Simulation summary

With r2SCAN on HSE06 geometries, we obtain for Au on Si's site next to interstitial C in diamond cubic Si (space group Fd-3m) (charge -2, spin 1/2, about Cs symmetry, nucleus: Si with 4 Si at 2.34 to 2.36 Å, 3.23 Å from the atom with the most spin, mean of 2 alike) (remark: another electronic state than HSE06's; the isotropic part lacks core polarization) a ²⁹Si isotropic hyperfine coupling constant of -6.23 MHz and an axial spin-dipolar term b of the ²⁹Si A-tensor (A∥ = a_iso + 2b) of -1.10 MHz.

With DD-PBE0 on HSE06 geometries, we obtain for the V_C–Mg_Si complex in 4H-silicon carbide (space group #186) (4H polytype, charge -1, spin 1/2, on the hexagonal site of C and the quasi-cubic site of Si, about Cs symmetry, nucleus: Si with 4 C at 1.88 to 1.89 Å, 3.03 Å from the atom with the most spin, mean of 2 alike) (remark: the isotropic part lacks core polarization) a ²⁹Si isotropic hyperfine coupling constant of -22.3 MHz and an axial spin-dipolar term b of the ²⁹Si A-tensor (A∥ = a_iso + 2b) of -1.94 MHz.

With r2SCAN on HSE06 geometries, we obtain for Hᵢ in alpha-quartz silica (space group #154) (charge 0, spin 1/2, about C2 symmetry, nucleus: Si with 4 O at 1.61 Å, 3.62 Å from the atom with the most spin, mean of 2 alike) (remark: this charge is never the stable one; the isotropic part lacks core polarization) a ²⁹Si isotropic hyperfine coupling constant of -3.04 MHz and an axial spin-dipolar term b of the ²⁹Si A-tensor (A∥ = a_iso + 2b) of -0.46 MHz.

Calculations on Ge on N's site in beta-Si3N4 (space group P63/m) (charge 0, spin 1/2, on the N site with 3 Si at a mean 1.73 Å, about C3h symmetry, nucleus: Si with 4 N at 1.71 to 1.74 Å, 3.98 Å from the atom with the most spin, mean of 6 alike) with r2SCAN on HSE06 geometries (remark: this charge is never the stable one; the isotropic part lacks core polarization) yield a ²⁹Si isotropic hyperfine coupling constant of -2.43 MHz and an axial spin-dipolar term b of the ²⁹Si A-tensor (A∥ = a_iso + 2b) of -0.21 MHz.